{"formula": "ordered Hf0.5Zr0.5O2", "sg": "Pc", "case": "Mg substituting for Hf (Mg(Hf)), polar orthorhombic phase, Hf and Zr in alternate (001) planes, charge -2, C1 symmetry", "xc": "RPBE at r2SCAN's lattice", "average Mg–O bond length over 3 bonds to the defect Mg [angstrom]": 2.112}